r2SCAN+rVV10 gives a neutral O atom on As's site in clean GaAs(110) surface (1.35 nm² surface cell) (remark: includes a rearrangement of the surface) a mean length of the O atom's bonds to the host (in the top atomic layer) of 1.98 Å, a mean length of the O atom's bonds to the host (in the third atomic layer) of 1.99 Å and a mean length of the O atom's bonds to the host (in the fourth atomic layer) of 2.00 Å.